Simulation summary

[r²SCAN] MgHf2Co2Ir2Al (space group P-4m2, tetragonal): magnitude of ms(Co) with SOC = 1.29 μ_B